Simulation summary

Sc3Bi2Sb (Immm) was studied in r²SCAN+rVV10, where its abs(CQ) for Sb equals 19.2 MHz and its highest zero-field quadrupole resonance frequency of the Sb nuclei equals 5.76 MHz.
Within DFT-r2SCAN, Sn2ZnCuBa (I-4m2) is found to have an abs(CQ) for Cu of 9.51 MHz, a highest zero-field quadrupole resonance frequency of the Cu nuclei of 4.76 MHz, a zinc electric field gradient (Vzz) of -2.22 ×10²¹ V/m², an EFG asymmetry parameter η at the Zn site of 0.00, an abs(CQ) for Zn of 6.55 MHz and a highest zero-field quadrupole resonance frequency of the Zn nuclei of 1.96 MHz.
Within DFT-r2SCAN, FeYBN (P4/nmm) is found to have an abs(CQ) for B of 1.33 MHz, a highest zero-field quadrupole resonance frequency of the B nuclei of 0.666 MHz, a nitrogen electric field gradient (Vzz) of -0.36 ×10²¹ V/m², an EFG asymmetry parameter η at the N site of 0.00, an abs(CQ) for N of 0.179 MHz and a highest zero-field quadrupole resonance frequency of the N nuclei of 0.135 MHz.
LaGeS3 (Pna2_1) was studied in DFT-r2SCAN, where its abs(CQ) for Ge equals 22.6 MHz and its highest zero-field quadrupole resonance frequency of the Ge nuclei equals 3.52 MHz.
Within r²SCAN+rVV10, Bi2Zn2Sr (Fmmm) is found to have an abs(CQ) for Zn of 16.9 MHz, a highest zero-field quadrupole resonance frequency of the Zn nuclei of 5.06 MHz, a bismuth electric field gradient (Vzz) of -52.5 ×10²¹ V/m², an EFG asymmetry parameter η at the Bi site of 0.04, an abs(CQ) for Bi of 536 MHz and a highest zero-field quadrupole resonance frequency of the Bi nuclei of 89.3 MHz.
ZrHf2Mg2 (I4/mmm) was studied in DFT-r2SCAN, where its abs(CQ) for Hf equals 700 MHz, its highest zero-field quadrupole resonance frequency of the Hf nuclei equals 150 MHz, its zirconium electric field gradient (Vzz) equals -2.58 ×10²¹ V/m², its EFG asymmetry parameter η at the Zr site equals 0.00, its abs(CQ) for Zr equals 11.0 MHz and its highest zero-field quadrupole resonance frequency of the Zr nuclei equals 3.29 MHz.
Within r²SCAN+rVV10, MnCaC (P4/nmm) is found to have an abs(CQ) for Mn of 44.1 MHz, a highest zero-field quadrupole resonance frequency of the Mn nuclei of 13.2 MHz, a carbon electric field gradient (Vzz) of 0.74 ×10²¹ V/m² and an EFG asymmetry parameter η at the C site of 0.00.
Pd2MgLa2 (P4/mbm) was studied in DFT-r2SCAN, where its abs(CQ) for Mg equals 2.67 MHz, its highest zero-field quadrupole resonance frequency of the Mg nuclei equals 0.801 MHz, its palladium electric field gradient (Vzz) equals 8.23 ×10²¹ V/m², its EFG asymmetry parameter η at the Pd site equals 0.72, its abs(CQ) for Pd equals 131 MHz and its highest zero-field quadrupole resonance frequency of the Pd nuclei equals 36.4 MHz.
Within DFT-r2SCAN, In2CuPd9 (P4/mmm) is found to have an abs(CQ) for In of 9.05 MHz and a highest zero-field quadrupole resonance frequency of the In nuclei of 1.51 MHz.
Within DFT-r2SCAN, Na2AlO4H4Cl (P4/nmm) is found to have an abs(CQ) for Cl of 2.75 MHz and a highest zero-field quadrupole resonance frequency of the Cl nuclei of 1.37 MHz.
Within DFT-r2SCAN, AlTa2HfC2 (P6_3/mmc) is found to have an abs(CQ) for Ta of 756 MHz, a highest zero-field quadrupole resonance frequency of the Ta nuclei of 162 MHz, an aluminum electric field gradient (Vzz) of -4.07 ×10²¹ V/m², an EFG asymmetry parameter η at the Al site of 0.00, an abs(CQ) for Al of 14.4 MHz and a highest zero-field quadrupole resonance frequency of the Al nuclei of 4.33 MHz.
Within DFT-r2SCAN, Nb2SrO6 (Pbam) is found to have an abs(CQ) for Nb of 51.4 MHz and a highest zero-field quadrupole resonance frequency of the Nb nuclei of 8.50 MHz.
GaMnGe (I4/mmm) was studied in DFT-r2SCAN, where its abs(CQ) for Ga equals 25.6 MHz, its highest zero-field quadrupole resonance frequency of the Ga nuclei equals 12.8 MHz, its germanium electric field gradient (Vzz) equals -6.62 ×10²¹ V/m², its EFG asymmetry parameter η at the Ge site equals 0.00, its abs(CQ) for Ge equals 31.4 MHz and its highest zero-field quadrupole resonance frequency of the Ge nuclei equals 5.23 MHz.
MgRuIn (Cmcm) was studied in DFT-r2SCAN, where its abs(CQ) for Ru equals 50.0 MHz, its highest zero-field quadrupole resonance frequency of the Ru nuclei equals 14.9 MHz, its indium electric field gradient (Vzz) equals 9.19 ×10²¹ V/m², its EFG asymmetry parameter η at the In site equals 0.45, its abs(CQ) for In equals 172 MHz and its highest zero-field quadrupole resonance frequency of the In nuclei equals 28.1 MHz.
Within DFT-r2SCAN, Rh3GeB (P4/mbm) is found to have an abs(CQ) for B of 0.132 MHz and a highest zero-field quadrupole resonance frequency of the B nuclei of 0.066 MHz.
Within r²SCAN+rVV10, Cu2NiBa8 (C2/m) is found to have an abs(CQ) for Cu of 16.7 MHz and a highest zero-field quadrupole resonance frequency of the Cu nuclei of 8.70 MHz.